Simulation summary

Ba-Ca-Ag compound BaCa2Ag3 [P4/mmm] | r²SCAN | rigidity modulus: 15.6 GPa | elastic modulus: 40.7 GPa | negative ratio of transverse to axial strain: 0.31 | D_calc: 5.42 g/cm3 | modulus of hydrostatic compression: 35.1 GPa | universal anisotropy: 0.12
Sr-Pd-Pt-Ga compound Sr3Pd2Pt2Ga4 [P-3m1] | r²SCAN | calculated fundamental gap including spin–orbit effects: 0.00 eV
Ca1 O8 P2 Ti1 [C2/c] | r²SCAN | second-order elastic constant C46: 13.8 GPa
V7S8 [P-1] | r²SCAN | bulk modulus B0: 93 GPa
titanium vanadium nitride TiV2N [P4/nmm] | r²SCAN | bulk modulus B0: 200 GPa
HfNb2Zn [P4/mmm] | r²SCAN | hafnium 5d occupation number per atom: 3.2 | occupied Hf 5d band center relative to the Fermi level: -1.79 eV | niobium 4d occupation number per atom: 4.5 | occupied Nb 4d band center relative to the Fermi level: -1.70 eV | zinc 3d occupation number per atom: 9.9 | occupied Zn 3d band center relative to the Fermi level: -7.07 eV
Cu-Ag compound CuAg3 [P4/nmm] | r²SCAN (remark: metallic, and in good metals electrons carry most of the heat) | bulk/shear modulus ratio: 3.69 | vl: 3.89 km s⁻¹ | transverse sound velocity: 1.74 km s⁻¹ | mean sound speed: 1.96 km s⁻¹ | Debye temperature: 232 K | κ_min: 0.65 W/mK
strontium stannate [C2221] | r2SCAN + spin-orbit coupling | hole-band spin splitting: 1 meV | conduction band spin-splitting energy: 0.00 meV